| Crystal | Space group | Case | Functional | Remark | Result |
|---|---|---|---|---|---|
| WMoS2Se2 | P3m1 | under biaxial strain of -1% in the (0001) plane | GFN1-xTB (tight binding) | - | harmonic mean of the directional hole effective masses 0.703 m0; strain energy E_s 2.168 meV/atom; ⟨σ_∥⟩ (tension positive) -1.974 GPa |
| ordered Mg0.8Zn0.2O | I4/m | - | PBE+D3(BJ) | doubtful | harmonic mean of the directional hole effective masses 2.343 m0 |